(0001) face of beta-Si$_3$N$_4$ carrying 6.0 NH$_2$ sites and 6.0 NH sites per nm², band of the symmetric N-H stretch of hydrogen-bonded NH2 bonded to Hf and Si (one mode per cell) at the reacting site before the step N-H* + N-HfCl3* → (N)2HfCl2* + HCl (earlier: HfCl4 binds at N-H and loses Cl as HCl), in-plane cell area of 1.5 nm² by rev-vdW-DF2 (remark: such values missed their lab check in r2SCAN+rVV10) → band position (harmonic approximation) 3267 cm-1
α-cristobalite SiO$_2$(101) surface with 4.9 single silanol groups per nm², band of the Si-O stretch of OH bonded to Si (mixed with the motion of the slab's own bonds; the higher in wavenumber of 2 such; one mode per cell) at the reacting site before the step O-HfCl3* + H2O2 → O-HfCl2(OOH)* + HCl (earlier: HfCl4 binds at O-H and loses Cl as HCl), in-plane cell area of 1.6 nm² by r2SCAN+rVV10 (remark: such values missed their lab check in r2SCAN+rVV10) → band position (harmonic approximation) 988 cm-1, harmonic freq. (deuterated, H → D) 963 cm-1
GaN, $\mathrm{v_{Ga}}$–$\mathrm{B_{Ga}}$, charge -2, C1 symmetry, local vibrational mode: the highest of 5 found about its light atoms by HSE06 at r2SCAN's lattice (remark: the defect has a further local mode, which wasn't calculated) → harmonic wavenumber ν̃ 825 cm-1
bare Ir(111), band of the symmetric C-H stretch of CH3 bonded to Ir (one mode per cell) at the reacting site after the step GaMe3 → GaMe2* + Me*, 1.0 nm² cell by DFT-PBEsol (remark: such values missed their lab check in r2SCAN+rVV10; the product may have lower forms) → band position (harmonic approximation) 2921 cm-1
bare Ru(0001), loss peak (mostly the C-H stretch of CH3 bonded to N; the highest in wavenumber of 3 such) in the infrared difference spectrum (after less before, reacting groups only, field normal to the surface, 20 cm-1 line width) of the step NMe2* → MeN=CH2* + H* (earlier: NMe2 is adsorbed alone), 1.0 nm² cell by r2SCAN+rVV10 (remark: such values missed their lab check in r2SCAN+rVV10; the product may have lower forms) → band position (harmonic approximation) 2983 cm-1
AlN(10-10), with one OH on each top Al and one H on each top N, band of the Al-O stretch of OH bonded to Al (mixed with the bend of OH bonded to Al; 3 modes per cell) at the reacting site before the step O-H* + SiMe3(NMe2) → O-SiMe3* + HNMe2, 0.9 nm² cell by DFT-PBEsol → ω$_{harm}$ (intensity-weighted mean) 760 cm-1
amorphous InGaZnO4 with 6.9 OH per nm², band of the Ga-O stretch of OH bonded to Ga (the higher in wavenumber of 2 such; one mode per cell) at the reacting site before the step O-H* + SiMe3(NMe2) → O-SiMe3* + HNMe2, 1.2 nm² cell by DFT-PBEsol (remark: such values missed their lab check in r2SCAN+rVV10; one small patch, and a learned potential made the glass) → band position (harmonic approximation) 669 cm-1
hydroxylated h-La$_2$O$_3$(0001) slab carrying 10.0 OH groups per nm², band of the bend of OH bonded to three La (mixed with the bend of OH bonded to Hf and La; the 2nd highest in wavenumber of 4 such; one mode per cell) at the reacting site after the step O-H* + O-HfCl3* → (O)2HfCl2* + HCl (earlier: HfCl4 binds at O-H and loses Cl as HCl), in-plane cell area of 1.2 nm² by rev-vdW-DF2 (remark: such values missed their lab check in r2SCAN+rVV10; one of several forms of this termination; the product may have lower forms) → band position (harmonic approximation) 755 cm-1
clean Mo(110), band of the rock of CH3 bonded to Ga and Mo (the lower in wavenumber of 2 such; one mode per cell) at the reacting site after the step GaMe3 → GaMe2* + Me*, in-plane cell area of 1.1 nm² by rev-vdW-DF2 (remark: such values missed their lab check in r2SCAN+rVV10; the product may have lower forms) → band position (harmonic approximation) 562 cm-1
zinc-blende ZnS(110) with 1 ML of H$_2$S (one per surface Zn), one-third dissociated into SH and H, band of the less bonded S-H stretch of hydrogen-bonded SH2 bonded to Zn (the higher in wavenumber of 2 such; one mode per cell) at the reacting site after the step S-H* + SiMe3(NMe2) → S-SiMe3* + HNMe2, in-plane cell area of 1.2 nm² by DFT-PBEsol (remark: the product may have lower forms) → band position (harmonic approximation) 2369 cm-1
(0001)-oriented α-Al$_2$O$_3$ with a hydroxylated surface (15.3 bridging OH sites/nm²), band of the C-O stretch of CO bonded to Ru (the higher in wavenumber of 2 such; one mode per cell) at the reacting site after the step Ru(chd)(CO)3 → Ru(chd)(CO)2* + CO (chd = 1,3-cyclohexadiene), in-plane cell area of 1.4 nm² by rev-vdW-DF2 (remark: such values missed their lab check in r2SCAN+rVV10; the product may have lower forms) → band position (harmonic approximation) 1963 cm-1
Ge(100)-2×1 saturated with one SH and one H per dimer (SH groups aligned on one side of the row), band of the antisymmetric C-H stretch of CH3 bonded to Si (6 modes per cell) at the reacting site after the step S-H* + SiMe3(NMe2) → S-SiMe3* + HNMe2, in-plane cell area of 1.3 nm² by r2SCAN+rVV10 (remark: the product may have lower forms) → ω$_{harm}$ (intensity-weighted mean) 3105 cm-1, anharmonic frequency (Morse estimate) 2978 cm-1, harmonic freq. (deuterated, H → D) 2296 cm-1